Simulation summary

AgNiP (P-6m2) was studied in r²SCAN (remark: without LO-TO splitting), where its highest zone-center phonon equals 398 cm-1.
trigonal Na₃Ta₂BiO₉ (#164) was studied in HSE06, where its formation energy equals -2.1 eV/atom.
tetragonal Ga₂AlAsSb₂ (#119) (uniaxial strain ∥ [110]: -3%) was studied in PBEsol, where its lattice constant a equals 5.247 Å, its lattice constant c equals 9.167 Å, its density equals 6.382 g/cm³, its mean distance to the nearest neighbour equals 2.703 Å, its shortest distance from Ga to its first shell of neighbours equals 2.687 Å and its longest distance from Ga to its first shell of neighbours equals 2.870 Å.
Within HSE06+BSE, orthorhombic PNO (#24) ((010) plane strained biaxially by -1%) is found to have a binding energy of the lowest direct exciton of 0.989 eV, an energy of the lowest bright exciton of 6.212 eV and a refractive index at 589 nm with excitons of 1.875.